Calculated properties

SnNb<sub>3</sub>O<sub>6</sub> (No. 193) by r²SCAN (remark: has imaginary modes; may be too low, without LO-TO splitting) → maximum phonon frequency 668 1/cm